Calculated properties

formula, space group, theory, result
In3Pd3Zn, "R-3m, rhombohedral", r²SCAN, states at the Fermi level 0.39 per eV per atom
Al3IrSiSnY3, "P-6, hexagonal", r²SCAN, "electrons per atom (filled shells, Y 4d) 2.2; band centre from the Fermi level (filled shells, Y 4d) -2.73 eV; electrons per atom (filled shells, Ir 5d) 8.1; band centre from the Fermi level (filled shells, Ir 5d) -3.18 eV; electrons per atom (filled shells, Al 3p) 2.2; band centre from the Fermi level (filled shells, Al 3p) -3.70 eV"